Crystal  System  Theory  Remark  Bader charge of Ru (ground state) [e]  Bader charge of Ru (with the core hole, counting its charge) [e]
Ru(0001), with a quarter layer of O in hcp hollows (2×2)  surface Ru atom (bonded to 9 Ru, and to O of the adsorbate; 1.2 Å below the adsorbate-free surface's top heavy atom) beside reacted SOCl2 (split into OS (on Ru) and 2 × Cl (on Ru)), coverage 0.99 per nm²  r²SCAN on r²SCAN+rVV10 geometries  other products may be lower  0.25  -0.07
bare RuAl(110)  surface Ru atom (bonded to 2 H, 6 Al and 4 Ru; 0.1 Å above the adsorbate-free surface's top heavy atom) beside intact adsorbed H2, coverage 1.00 per nm²  r²SCAN on r²SCAN+rVV10 geometries  partly dissociated, with a bond stretched by over 18%  -1.65  -1.55